perovskite-phase SrTiO3, (110) film at -3% biaxial strain, space group Imm2, pseudocubic axes a ≤ b, single domain at 0 K and fixed strain by GGA-PBEsol (remark: the same calculation in r2SCAN+rVV10 missed its lab check; functionals disagree on whether it's polar; the cell is polar, so this may be a frozen ferroelectric's response; omits the quantum motion that keeps real SrTiO3 non-polar) → mean static permittivity 208, static permittivity normal to the film 248, static permittivity along a 270, static permittivity along b 271, static permittivity along c 82.5